DFT results

According to r2SCAN ΔSCF on r2SCAN+rVV10 geometries, a surface N atom (bonded to 3 Ga, and to Si of the adsorbate; 0.1 Å above the adsorbate-free surface's top heavy atom) beside reacted SiHMe3 (split into C2H7Si (on N) and CH3 (on Ga)) on bare (10-10) face of GaN (adsorbed at a surface density of 1.01 × 10¹⁴ per cm²) (remark: its lab check passed, but had no case like this; other products may be lower) has a core-level N 1s binding energy (from the vacuum level of the adsorbate-free surface, calibrated to one measured line) of 402.36 eV, a core-level N 1s binding-energy shift (relative to the substrate's own line) of 0.57 eV, an initial-state part of the N 1s shift (relative to the substrate's own line) of 0.24 eV and a final-state (screening) part of the N 1s shift (relative to the substrate's own line) of 0.33 eV.